Computed values

## ZrTaN [P4/nmm, no. 129]
DFT-r2SCAN results
second-largest principal plasma energy ħω_p as a fraction of the largest: 1
flat-surface solar absorptance: 41 %
visible light transmittance of a film 200 nm thick: 0.00 %
−ε_1/ε_2 at 555 nm: 0.32
reflectivity at 555 nm: 54 %
reflectivity difference ΔR between polarisations at λ = 555 nm: 7 points

## TaNiGe [Pnma, no. 62]
DFT-r2SCAN results
second-largest principal plasma energy ħω_p as a fraction of the largest: 0.79
flat-surface solar absorptance: 48 %
visible light transmittance of a film 10 nm thick: 23 %
−ε_1/ε_2 at 633 nm: 0.00
reflectivity at 633 nm: 50 %
reflectivity difference ΔR between polarisations at λ = 633 nm: 13 points

## CaCu3Ga2 [Cmmm, no. 65]
DFT-r2SCAN results
second-largest principal plasma energy ħω_p as a fraction of the largest: 0.90
flat-surface solar absorptance: 29 %
visible light transmittance of a film 200 nm thick: 0.00 %
−ε_1/ε_2 at 555 nm: 0.49
reflectivity at 555 nm: 57 %
reflectivity difference ΔR between polarisations at λ = 555 nm: 23 points

## VTe2 [P-6m2]
r2SCAN+rVV10 results
remark: only rough, in a semimetal
second-largest principal plasma energy ħω_p as a fraction of the largest: 0.68

## L21 ScCu2In
r2SCAN+rVV10 results
second-largest principal plasma energy ħω_p as a fraction of the largest: 1
flat-surface solar absorptance: 47 %
visible light transmittance of a film 10 nm thick: 37 %
−ε_1/ε_2 at 633 nm: 0.23
reflectivity at 633 nm: 55 %
reflectivity difference ΔR between polarisations at λ = 633 nm: 0 points

## Tm3Sb [P4_2/n, no. 86]
DFT-r2SCAN results
second-largest principal plasma energy ħω_p as a fraction of the largest: 0.60
flat-surface solar absorptance: 50 %
visible light transmittance of a film 10 nm thick: 37 %
−ε_1/ε_2 at 633 nm: 0.041
reflectivity at 633 nm: 49 %
reflectivity difference ΔR between polarisations at λ = 633 nm: 1 points

## Ho4GaSe3 [Pm-3m, no. 221]
r2SCAN+rVV10 results
second-largest principal plasma energy ħω_p as a fraction of the largest: 1
flat-surface solar absorptance: 51 %
visible light transmittance of a film 10 nm thick: 51 %
−ε_1/ε_2 at 633 nm: 0.19
reflectivity at 633 nm: 44 %
reflectivity difference ΔR between polarisations at λ = 633 nm: 0 points

## Zr4GeSb7 [Pm, no. 6]
DFT-r2SCAN results
second-largest principal plasma energy ħω_p as a fraction of the largest: 0.81
flat-surface solar absorptance: 48 %
visible light transmittance of a film 10 nm thick: 17 %
−ε_1/ε_2 at 633 nm: 0.00
reflectivity at 633 nm: 52 %
reflectivity difference ΔR between polarisations at λ = 633 nm: 7 points

## La4Zn3Bi8 [I-42m]
DFT-r2SCAN results
second-largest principal plasma energy ħω_p as a fraction of the largest: 1
flat-surface solar absorptance: 46 %
visible light transmittance of a film 10 nm thick: 21 %
−ε_1/ε_2 at 633 nm: 0.00
reflectivity at 633 nm: 51 %
reflectivity difference ΔR between polarisations at λ = 633 nm: 3 points